| crystal | system | theory | remark | result |
|---|---|---|---|---|
| clean (0001) surface of ruthenium | (cyclopentadienyl)tris(dimethylamido)hafnium adsorbed on a full inhibitor layer of aniline (bound by aniline → C6H6N* + ½ H2; 1.9 per nm²), less one molecule per cell,, cell footprint 1.57 nm² | transition-state theory on rev-vdW-DF2//r2SCAN+rVV10 | not checked against measurements; with estimated vibrations | Arrhenius activation energy of molecular desorption (250 °C) 1.94 eV; log10 of the rate constant of molecular desorption in s⁻¹ (150 °C) 0.8; log10 of the rate constant of molecular desorption in s⁻¹ (250 °C) 5.2; log10 of the rate constant of molecular desorption in s⁻¹ (350 °C) 8.2 |
| bare TiN(100) | 1-hexene adsorbed, 1.16 nm² cell | transition-state theory on optB88-vdW//r2SCAN+rVV10 | not checked against measurements; crowded by its periodic images | Arrhenius activation energy of molecular desorption (250 °C) 0.78 eV; log10 of the rate constant of molecular desorption in s⁻¹ (150 °C) 8.3; log10 of the rate constant of molecular desorption in s⁻¹ (250 °C) 10.1; log10 of the rate constant of molecular desorption in s⁻¹ (350 °C) 11.3; log10 of the rate constant of molecular desorption in s⁻¹ (450 °C) 12.1 |
| OH-terminated a-MoO3 (4.1 OH/nm²) as a model for molybdenum native oxide | bis(cyclopentadienyl)dimethylhafnium adsorbed, cell footprint 1.46 nm² | transition-state theory on r2SCAN+rVV10 | not checked against measurements; one patch of a glass that a learned potential made | Arrhenius activation energy of molecular desorption (250 °C) 0.79 eV; log10 of the prefactor of molecular desorption in s⁻¹ (250 °C) 18.1; log10 of the rate constant of molecular desorption in s⁻¹ (150 °C) 8.7; log10 of the rate constant of molecular desorption in s⁻¹ (250 °C) 10.5; log10 of the rate constant of molecular desorption in s⁻¹ (350 °C) 11.7; log10 of the rate constant of molecular desorption in s⁻¹ (450 °C) 12.6 |
| SiOCH model surface of methylated a-SiO2 (2.8 Si-CH3/nm², 1.4 OH/nm²) | pivalic acid adsorbed, cell footprint 1.45 nm² | transition-state theory on ωB97M-V//r2SCAN+rVV10 | not checked against measurements; one patch of a glass that a learned potential made; the slab may have a lower form | Arrhenius activation energy of molecular desorption (250 °C) 0.81 eV; log10 of the rate constant of molecular desorption in s⁻¹ (150 °C) 8.0; log10 of the rate constant of molecular desorption in s⁻¹ (250 °C) 9.8; log10 of the rate constant of molecular desorption in s⁻¹ (350 °C) 11.1; log10 of the rate constant of molecular desorption in s⁻¹ (450 °C) 11.9 |